With HSE06@PBE, we obtain for ordered BeTe0.25Se0.75 [P-43m, #215] a calculated largest spacing between adjacent energy levels near the Fermi level of 2.824 eV and a calculated HOMO-LUMO gap of 2.824 eV.
Calculations on ordered GaAs0.25P0.25Sb0.5 [Pm, #6] with DFT (PBE) yield a bulk modulus B0 of 54 GPa.
Calculations on a Br dopant on a Te site (next to 3 Pt) in PdPtTe4 [P-3m1, #164] (1 in 16) with DFT (PBEsol) yield a unit-cell edge length a of 4.031 Å, a unit cell dimension c of 10.27 Å, a doped-site bond distance d_avg, averaged over the 3 nearest neighbours of 2.752 Å and a relative change in mean atomic volume of -0.123 %.
With DFT (PBEsol), we obtain for ordered In0.5Ga0.5Sb [P3m1, #156] a lowest q = 0 optical phonon frequency ν_opt (minus sign if imaginary) of 30.04 cm-1.